Computed values

Crystal; Case; Functional; Remark; Result
amorphous SiO2 surface with 4.1 OH groups per nm²; "band of the bend of SiH bonded to two Cl and O (the lower in wavenumber of 2 such; one mode per cell) at the reacting site after the step O-H* + SiHCl3 → O-SiHCl2* + HCl, 1.5 nm² surface cell"; rev-vdW-DF2; "such values missed their lab check in r2SCAN+rVV10; one small patch, and a learned potential made the glass; the product may have lower forms"; harm. freq. 771 1/cm
Si(100)-(2×1), with one OH and one H on each dimer, and every OH on the same side of the row; band of the bend of OH bonded to Si (one mode per cell) at the reacting site before the step O-H* + SiMe3(NMe2) → O-SiMe3* + HNMe2, 1.2 nm² cell; r2SCAN+rVV10; -; "harm. freq. 902 1/cm; harmonic frequency of the deuterated isotopologue (D replacing H) 663 1/cm"